## am-SiO2 with a surface concentration of 4.1 Si-CH3 moieties per nm², B atom (in BCl2; bonded to 2 Cl, and to C of the surface) of reacted BCl3 (split into CH3BCl2 (with CH3 from the slab, with no bond to the surface) and Cl (on Si)), coverage 0.69 per nm²
HSE06 ΔSCF on r2SCAN+rVV10 geometries results
remark: not checked against measurements; one small patch, and a learned potential made the glass; other products may be lower
B 1s core-level shift with respect to B bound to 3 Cl atoms in gaseous BCl3: -2.31 eV

## zinc blende BN, pair made of substitutional O on the N site and substitutional O on the N site, charge 0, atom: B with 1 O at 1.49 Å, 2 N at 1.58 Å and 1 B at 1.72 Å, 1.5 Å from the defect
r2SCAN ΔSCF results
remark: such values missed their lab check, which had only other elements
B 1s binding energy shift with respect to the pristine bulk: -1.28 eV
B 1s BE shift due to initial-state effects, relative to the perfect lattice: -1.02 eV
core-hole screening component of the boron 1s XPS chemical shift vs. the defect-free crystal: -0.26 eV